Computed values

PBEsol predicts that K3MnCl5 (I4/mcm) has a ΔHf of -1.7 eV atom⁻¹.
PBEsol predicts that NbMoGa6 (P4/mmm) has a ΔHf of -0.2 eV atom⁻¹.
r2SCAN predicts that AuLi2 (Immm) has a ΔHf of -0.5 eV atom⁻¹.
RPA@r²SCAN gives Mo2W5 (R-3m) a ΔHf of 0.0 eV atom⁻¹.